DFT results

ZnPtRhSc (space group F-43m, No. 216), (110) surface, thickness t = 8.8 Å by DFT-LDA -> electron work function 4.5 eV
PdCa3Ba (space group P63/mmc, No. 194), (10-10) surface, thickness t = 14.1 Å by optB88-vdW -> electron work function 2.5 eV